Simulation summary

Q: What does DFT (PBEsol) give for a neutral native O interstitial in trigonal Ba3OS2 [No. 164] (24-atom host supercell, chemical potentials taken from the elemental phases)?
A: The formation energy is -1.17 eV.

Task: estimate the r2SCAN+SOC result for a neutral Ta vacancy in tetragonal TiTaGe [No. 139] (30-atom host supercell, chemical potentials taken from the elemental phases) (remark: doubtful: it includes the strain energy of another functional's geometry).
Answer: formation energy 1.38 eV

Task: estimate the DFT (r2SCAN) result for a neutral Ca vacancy in Ca3AuAl3Ge2 [P31m] (27-atom cell, from the pure elements).
Answer: formation energy 2.87 eV

Q: What does hybrid DFT (HSE06) give for a neutral Nb vacancy (site 4 of 4) in cubic TiNb15 [No. 221] (Nb-rich case, periodic cell with 32 atoms) (remark: doubtful: it includes the strain energy of another functional's geometry)?
A: The formation energy is 2.64 eV.

Q: What does hybrid DFT (HSE06) give for a neutral Ir vacancy (10-fold site) in hexagonal SrIr6SiAs3 [No. 187] (33-atom host supercell, chemical potentials taken from the elemental phases) (remark: doubtful: it includes the strain energy of another functional's geometry)?
A: The formation energy is 0.93 eV.

Task: estimate the SevenNet-0 (machine-learned potential) result for a neutral O vacancy (next to 1 Sc) in La3ScO6 [R-3] (40-atom cell, from the pure elements).
Answer: formation energy 6.28 eV

Task: estimate the DFT (LDA) result for a neutral Se-on-Mg antisite in MgCdZnSe3 [Cm] (36-atom cell, from the pure elements) (remark: doubtful: it includes the strain energy of another functional's geometry).
Answer: formation energy 3.74 eV

Task: estimate the rSCAN result for a neutral K interstitial in CsK2Cu3Sb2 [R-3m] (32-atom cell, from the pure elements) (remark: doubtful: it includes the strain energy of another functional's geometry).
Answer: formation energy 0.74 eV

Q: What does PET-OMat-S (machine-learned potential) give for a neutral Si-on-Mg antisite (7-fold site) in trigonal Mg6La2Si3 [No. 157] (66-atom host supercell, chemical potentials taken from the elemental phases)?
A: The formation energy is 0.77 eV.

Q: What does hybrid DFT (HSE06) give for a neutral O vacancy (site 3 of 4) in monoclinic BaThP2O8 [No. 15] (48-atom host supercell, chemical potentials taken from the elemental phases)?
A: The formation energy is 4.91 eV.

Q: What does MACE-MPA-0 (machine-learned potential) give for a neutral O interstitial in monoclinic Zn4S3Te [No. 8] (32-atom host supercell, chemical potentials taken from the elemental phases)?
A: The formation energy is -0.36 eV.

Q: What does PET-MAD-S 1.6 (machine-learned potential) give for a neutral Se-on-S antisite (site 1 of 5) in monoclinic CdZn5S5Se [No. 8] (36-atom host supercell, chemical potentials taken from the elemental phases)?
A: The formation energy is 0.36 eV.

Q: What does hybrid DFT (HSE06) give for a neutral Pd vacancy in BaPd2Al [R-3m] (52-atom cell, from the pure elements) (remark: doubtful: it includes the strain energy of another functional's geometry)?
A: The formation energy is 1.65 eV.

Q: What does DFT (r2SCAN) give for a neutral Sb-on-Sc antisite in K2ScSbTe4 [P2/m] (32-atom cell, from the pure elements)?
A: The formation energy is 3.52 eV.

Q: What does r2SCAN+rVV10 give for a neutral Ga interstitial in Ga4TeSe3 [P21/m] (32-atom cell, from the pure elements) (remark: doubtful: it includes the strain energy of another functional's geometry)?
A: The formation energy is 1.78 eV.

Q: What does rVV10 give for a neutral Ca vacancy (site 1 of 2) in monoclinic Ca3Sb2S4Te2 [No. 12] (33-atom host supercell, chemical potentials taken from the elemental phases)?
A: The formation energy is 6.42 eV.

Task: estimate the r2SCAN+rVV10 result for a neutral In vacancy in orthorhombic InGeI3 [No. 63] (30-atom host supercell, chemical potentials taken from the elemental phases).
Answer: formation energy 1.22 eV

Task: estimate the PET-OMAD-S (machine-learned potential) result for a neutral C vacancy in tetragonal Ge4SiC [No. 119] (30-atom host supercell, chemical potentials taken from the elemental phases).
Answer: formation energy -0.96 eV

Q: What does hybrid DFT (HSE06) give for a neutral Zn vacancy in YRhZn4 [F-43m] (24-atom cell, from the pure elements) (remark: doubtful: it includes the strain energy of another functional's geometry)?
A: The formation energy is 1.45 eV.

Task: estimate the PET-OMAD-S (machine-learned potential) result for a neutral Si vacancy in tetragonal Zr2WSi2 [No. 127] (30-atom host supercell, chemical potentials taken from the elemental phases).
Answer: formation energy 3.33 eV

Task: estimate the DFT (r2SCAN) result for a neutral Ga vacancy (site 1 of 3) in tetragonal Mg2NiGa8 [No. 123] (33-atom host supercell, chemical potentials taken from the elemental phases).
Answer: formation energy -0.22 eV

Task: estimate the DFT (r2SCAN) result for a neutral Zr vacancy (site 1 of 2) in hexagonal MgZr6Sn [No. 187] (24-atom host supercell, chemical potentials taken from the elemental phases).
Answer: formation energy 2.20 eV

Task: estimate the hybrid DFT (HSE06) result for a neutral Pt vacancy in cubic ZrPtIn [No. 216] (24-atom host supercell, chemical potentials taken from the elemental phases) (remark: doubtful: it includes the strain energy of another functional's geometry).
Answer: formation energy 2.91 eV

Q: What does DFT (LDA) give for a neutral H interstitial in wurtzite-stannite Cu2MnGeS4 (32-atom host supercell, chemical potentials taken from the elemental phases) (remark: doubtful: it includes the strain energy of another functional's geometry)?
A: The formation energy is 0.34 eV.

Q: What does hybrid DFT (HSE06) give for a neutral Te-on-Sb antisite in rhombohedral GST-427 [No. 166] (52-atom host supercell, chemical potentials taken from the elemental phases) (remark: doubtful: it includes the strain energy of another functional's geometry)?
A: The formation energy is 1.37 eV.

Q: What does vdW-DF-cx give for a neutral Au-on-Y antisite in YAuBi2 [P4/mmm] (32-atom cell, from the pure elements) (remark: doubtful: it includes the strain energy of another functional's geometry)?
A: The formation energy is 2.92 eV.

Task: estimate the hybrid DFT (HSE06) result for a neutral Te-on-Pb antisite in Pb3Mn3P2TeO14 [P321] (46-atom cell, from the pure elements) (remark: not the ground state).
Answer: formation energy 2.68 eV

Task: estimate the DFT (r2SCAN) result for a neutral N interstitial in cubic La3Sb [No. 221] (Sb-rich case, periodic cell with 32 atoms).
Answer: formation energy -2.46 eV

Task: estimate the r2SCAN+D3(BJ)+SOC result for a neutral Ti vacancy in tetragonal YTi2Rh2 [No. 139] (25-atom host supercell, chemical potentials taken from the elemental phases) (remark: doubtful: it includes the strain energy of another functional's geometry).
Answer: formation energy 2.78 eV

Q: What does hybrid DFT (HSE06) give for a neutral Zr vacancy in ZrRuPdGa [I-4m2] (32-atom cell, from the pure elements) (remark: doubtful: it includes the strain energy of another functional's geometry)?
A: The formation energy is 3.88 eV.

Task: estimate the DFT (PBEsol) result for a neutral Se vacancy in Ge4SSeTe2 [R3m] (32-atom cell, from the pure elements).
Answer: formation energy 1.82 eV

Q: What does DFT (r2SCAN) give for a neutral Y vacancy (site 1 of 2) in monoclinic Y2SiMoO8 [No. 5] (24-atom host supercell, chemical potentials taken from the elemental phases)?
A: The formation energy is 14.36 eV.